DFT results

Task: estimate the PBEsol on r2SCAN geometries result for Ti interstitial in a-Ru$_{50}$Ti$_{50}$ (initial guess: largest voids, structure relaxed, mean across sites) (remark: the same calculation in r2SCAN missed its lab check; a learned potential made the glass; single hops understate the barrier to diffusion).
Answer: minimum migration energy for one hop 1.41 eV

Q: What does ωB97M-V/SMD//B3LYP-D4 give for the aqueous Hf(OH)$_{3}$-OHf(OH)$_{3}$ + H$_{3}$PO$_{4}$ reaction (Hf–O cleavage, HfO$_{2}$ cluster model) (4 added explicit waters, c(etchant) = 1 mol/L, via initial addition of the new group to the metal) (remark: this method missed its lab check; the change with temperature is unreliable; the metal has fewer neighbors than in many solids, so may react far more easily than its film; the metal may hold too few waters; ωB97M-V's barriers on metals are below measured ones; forms with a further bridge, which can be much lower, were left out)?
A: The overall free-energy barrier ΔG‡ (80 °C, largest climb from the reactants or any earlier minimum) is 51.0 kJ mol⁻¹, the common logarithm of the transition-state theory (TST) rate per bond per second in 1 molar etchant at 80 °C is 5.3, the overall free-energy barrier ΔG‡ (160 °C, largest climb from the reactants or any earlier minimum) is 50.4 kJ mol⁻¹ and the common logarithm of the transition-state theory (TST) rate per bond per second in 1 molar etchant at 160 °C is 6.9.

Task: estimate the rev-vdW-DF2 with HSE06 band edges result for Ir on Zn's site in Zn4SeS3 (space group P-43m) (an ordered alloy, with the pure elements as reservoirs) (remark: not checked against measurements).
Answer: energy of defect formation with the Fermi level at the gap centre 3.86 eV and ground-state defect charge for E$_{F}$ − E$_{V}$ = E$_{g}$/2 0.00 e

Q: What does r2SCAN+rVV10 on rev-vdW-DF2 geometries give for an ordered monolayer of the alcohol C10H5F17O (R-OH → RO* + ½ H2, R = 1H,1H,2H,2H-perfluorodecyl) on unmodified tantalum (110) (remark: not checked against measurements; a small difference, which magnifies errors)?
A: The incremental reaction energy per added molecule (2.61 → 3.26 nm⁻², negative if exothermic) is -3.8 eV and the incremental reaction energy per added molecule (3.26 → 3.72 nm⁻², negative if exothermic) is -2.6 eV.

Task: estimate the rev-vdW-DF2 result for the band of the S-H stretch of hydrogen-bonded SH2 bonded to Zn (the higher in wavenumber of 2 such; one mode per cell) at the reacting site after the step S-H* + MoO2Cl2 → S-MoO2Cl* + HCl on zinc-blende ZnS(110) with 1 ML of H$_{2}$S (one per surface Zn), one-third dissociated into SH and H (1.2 nm² supercell) (remark: not checked against measurements; the product may have lower forms).
Answer: IR intensity per cell with the field normal to the surface 14 km/mol

Task: estimate the r2SCAN result for an AgBiP$_{2}$Se$_{6}$ monolayer isostructural with monolayer CuInP$_{2}$S$_{6}$ (paraelectric phase, fully relaxed) (remark: not checked against measurements; it has no polar well).
Answer: ΔE relative to the polar state 0.01 meV per 10-atom cell

Task: estimate the PBEsol on HSE06 geometries result for a Fe interstitial (Fe$_{\mathrm{i}}$) in zinc-blende gallium monoarsenide (charge +1, spin 3/2, about C3v symmetry, nucleus: Ga with 4 As at 2.41 to 2.53 Å and 1 Fe at 2.56 Å, 2.56 Å from the atom with the most spin, mean of 3 alike) (remark: the isotropic part lacks core polarization).
Answer: A$_{iso}$(⁶⁹Ga) -24.7 MHz and anisotropic part (A∥ − a$_{iso}$)/2 of the ⁶⁹Ga hyperfine interaction -1.58 MHz

Q: What does HSE06 give for a W interstitial (W$_{\mathrm{i}}$) in 2H-molybdenum(IV) selenide (remark: a lower state may be missing; spin-orbit coupling matters here, and is left out; less sure for a partly filled d or f shell; this method missed its lab check)?
A: The E(+3/+2) - E$_{VBM}$ is 0.47 eV, the E$_{CBM}$ - E(+3/+2) is 0.95 eV, the E(+2/0) - E$_{VBM}$ is 0.60 eV and the E$_{CBM}$ - E(+2/0) is 0.81 eV.